| compound | symmetry | system | theory | result |
|---|---|---|---|---|
| intermetallic FeCo<sub>4</sub>Ga<sub>3</sub> | P4/mmm | - | r2SCAN+rVV10 | density of states within about 0.4 eV of the Fermi energy 0.386 states/eV per atom; maximum site-projected spin moment 3.055 μB |
| TiSbSe<sub>4</sub> | C2/m | - | LDA | density of states within about 0.2 eV of the Fermi energy 0.462 states/eV per atom; Voigt–Reuss–Hill shear modulus 20.83 GPa; VRH Young's modulus 54.03 GPa; Poisson's ratio (Hill) 0.297 |
| intermetallic CaHgSn | P6<sub>3</sub>mc | - | MACE-MPA-0 (machine-learned potential) | heat of formation -0.52 eV per atom |
| TaPd14Cu | P4/mmm | neutral Cu-on-Pd antisite (site 5 of 5), 32-atom cell | AM05 | density of states within about 0.4 eV of the Fermi energy 1.015 states/eV per atom |
| intermetallic Au<sub>4</sub>Cu<sub>5</sub>Zn | C2/m | - | PBEsol | density of states within about 0.2 eV of the Fermi energy 0.287 states/eV per atom; Voigt–Reuss–Hill shear modulus 40.04 GPa; VRH Young's modulus 111.1 GPa; Poisson's ratio (Hill) 0.388; longitudinal wave velocity of the polycrystalline aggregate 3.949 km s⁻¹; polycrystalline transverse sound velocity 1.692 km s⁻¹ |
| ScV2AlO6 | R3 | neutral Sc-on-Al antisite, 40-atom cell | r²SCAN | average displacement of first-nearest-neighbor atoms away from the defect site 0.130 Å; maximum displacement of a host atom from its unrelaxed position 0.201 Å |
| intermetallic Ti<sub>2</sub>Rh | Cmcm | - | TASK | density of states within about 0.2 eV of the Fermi energy 0.779 states/eV per atom |
| LaYCu2 | P4/mmm | neutral La vacancy, 32-atom cell | mBEEF | density of states within about 0.4 eV of the Fermi energy 0.736 states/eV per atom |